- Ag2HgSnS3Se [Cm, no. 8]: hybrid DFT (HSE06) enthalpy of formation -0.33 eV atom⁻¹
- Mg3ZnSe4 [P-43m, no. 215]: DFT (r2SCAN) computed band gap 2.81 eV